First-principles data

PBEsol + Boltzmann transport with a constant mean free path predicts that Ni2Sb2Sr [I4/mmm] (cell and coordinates from the r²SCAN meta-GGA) (remark: the same calculation in r2SCAN missed its lab check) has a Hall carrier density at 295 K from the absolute value of the average Hall coefficient of 4.22 ×10²² cm⁻³ and a μ_Hall/ℓ (T = 295 K, MFP ℓ in nm) of 1.03 cm2/V·s.
r2SCAN meta-GGA predicts that the point defect Na_{i} in CuAu-I ordered In0.5Ga0.5As [P-4m2] (chemically ordered alloy, most stable configuration on the diffusion path) (remark: a rival form or path lies close; not checked against measurements) has a defect relaxation volume in charge state +1 at E_F = E_VBM of 17.4 Å^3 and a ΔV_rel (q = +1, E_F = E_C) of 32.8 Å^3.
harmonic transition-state theory on RPBE//rev-vdW-DF2 gives the reaction CH2N* → CH2* + N* on Mo(110) a decadic logarithm of the forward rate coefficient in s⁻¹ at 200 °C of 2.9, a decadic logarithm of the forward rate coefficient in s⁻¹ at 300 °C of 4.7, a decadic logarithm of the forward rate coefficient in s⁻¹ at 400 °C of 6.0 and a log10 of the reverse reaction rate per site in s⁻¹ at unit coverages and 300 °C of -1.7.
ωB97M-V//ωB97X-D3(BJ) gives the gas-phase dissociation Ni(dmamp)2⁻ → Ni(dmamp)⁻ + dmamp (dmamp: 1-dimethylamino-2-methyl-2-propoxo) (remark: not checked against measurements; the double hybrid and the other functionals disagree; a ground state's spin is unsure) a dissociation energy (T = 0 K) of 4.49 eV.
PBEsol ΔSCF on r2SCAN geometries predicts that the (La_{Al} + H_{i}) complex in corundum (Al2O3) (charge -1, atom: Al with 1 H at 1.70 Å and 6 O at 1.85 to 2.20 Å, 1.7 Å from the defect) (remark: such values missed their lab check, which had only other elements) has an Al 2p core-level binding energy shift from the defect-free crystal of -0.56 eV.
optB88-vdW//rev-vdW-DF2 predicts that the reaction Al(N(CH3)2)(CH3O)* → Al(N(CH3)2)* + CH3O* on Al-terminated Al3Ta(110) (remark: this method puts whole depositions too far uphill) has a reaction energy at infinite separation of the adsorbed species of 0.52 eV.
optB88-vdW//rev-vdW-DF2 predicts that the reaction CH2CHC* → CHCHC* + H* on Al-terminated γ-TiAl(110) (remark: the same calculation in rev-vdW-DF2 missed its lab check) has a reaction barrier measured from the adsorbed reactant of 0.76 eV.
transition-state theory on rev-vdW-DF2//r2SCAN+rVV10 (no better than guessing on published processes) gives the initial uptake of TaCl5 after the inhibitor butanethiol (100 Pa; a layer with a one-molecule gap in each cell wherever it stays) on bare Cu(111) surface versus a methylated amorphous SiO2 surface used to model SiOCH, with 2.8 Si-CH3 and 1.4 OH per nm² (p_precursor = 10 Pa) (remark: this method missed its lab check on sticking probabilities; first steps on ideal surfaces, not a film's selectivity; one patch of a glass that a learned potential made; the limits are for a further step that takes 1 s or no time; the slab may have a lower form; this approach missed its lab check on selectivity) a lower bound on the orders of magnitude by which uptake is faster on Cu(111) than on SiOCH at 250 °C of -20.4 and an upper bound on log10 of the uptake-rate ratio, Cu(111) to SiOCH, at 250 °C of -8.8.
r2SCAN on PBEsol geometries predicts that Al-site Re impurity at the edge dislocation (b = 1/2⟨110⟩) in Al [Fm-3m] (1/2⟨110⟩(111) slip system, dislocation line along ⟨112⟩, one defect every 9.8 Å along the dislocation) (remark: this method missed its lab check) has a defect–dislocation interaction energy, with attraction counted as positive of 0.03 eV.
r2SCAN on r2SCAN+rVV10 geometries predicts that one CO2 molecule in a-SiO2 (remark: not checked against measurements; a learned potential made the glass) has a median permeation barrier over 5 cells (highest point on the lowest-barrier path through the glass, relative to the free gas) of 0.93 eV and a median of E_TS − E_min for diffusion over 5 cells (TS: highest point of the easiest path through the glass, min: lowest-energy site) of 1.10 eV.
transition-state theory on optB88-vdW//r2SCAN+rVV10 predicts that the reaction aniline → C6H6N* + H* (by C-H scission) on pristine RuO2(110) (1.18 nm² supercell, gas pressure 10 Pa) (remark: r2SCAN+rVV10 missed its lab check on sticking probabilities; its electronic state is in doubt; r2SCAN+rVV10's magnetism here may be an artefact; the product can fall back, so it assumes a further step that takes 1 s; with estimated vibrations) has a lg(r_net / s⁻¹) per site, competing pathways excluded, T = 150 °C of -0.6, a lg(r_net / s⁻¹) per site, competing pathways excluded, T = 250 °C of -0.4, a lg(r_net / s⁻¹) per site, competing pathways excluded, T = 350 °C of -0.3 and a lg(r_net / s⁻¹) per site, competing pathways excluded, T = 450 °C of -0.2.
harmonic transition-state theory on optB88-vdW//rev-vdW-DF2 gives the dissociation of adsorbed O2 into 2 adsorbed O atoms on Ru(0001) at an EtCp coverage of 1.9 nm⁻² (cell cross-section 1.59 nm^2) (remark: the same calculation in rev-vdW-DF2 missed its lab check on clean surfaces' barriers; no saddle, as the path falls straight to the products) a log10 of the reverse reaction rate per site in s⁻¹ at unit coverages and 300 °C of -16.0.
scalar-relativistic ωB97M-V predicts that a two-atom system of uncharged Ni and Y in free space (lowest-energy electronic solution found, vs. two non-interacting atoms) (remark: not checked against measurements) has an interatomic potential at 2 Å of -1.348 eV.
ωB97M-V//r2SCAN+rVV10 predicts that TiCl4 adsorbed on a free monolayer of MoS2 (coverage 0.72 per nm², intact) (remark: not checked against measurements) has an adsorption energy (negative if bound) of -0.51 eV.
r2SCAN+rVV10 gives tetragonal P42/nmc ZrO2 with Sc substituting 6.25% of the cation sites and charge-compensating vacancies on 1.56% of the O sites (film constrained in plane to the (111) net of the polar phase, biaxially strained by +3%, own lowest-energy orientation, alloy modeled by one Zr30Sc2O63 SQS) (remark: the tetragonal cell is distorted, and is tetragonal only on average) a density of 5.766 g/cm³ and an effective polar-mode frequency of 253 cm⁻¹.
DFT-LDA predicts that polar orthorhombic (Pca21) ZrO2 with Ba on 3.12% of the cation sites and compensating vacancies on 1.56% of the O sites ((001) film at +2% biaxial strain, one quasi-random Zr31BaO63 cell, single domain, axis 1 the long one and 3 along the polarization as counted from fluorite) (remark: not checked against measurements) has a stiffness tensor element c44 of 79 GPa, a stiffness tensor element c55 of 73 GPa and a stiffness tensor element c66 of 98 GPa.